{"formula": "SbRuF6", "sg": "R-3", "xc": "HSE06", "remark": "doubtful: it relaxed to a cell whose proportions differ from the given one's by over 8%", "computed band gap [eV]": 2.5}
{"formula": "CO2", "sg": "C2", "xc": "DD-PBE0", "computed band gap [eV]": 12.3}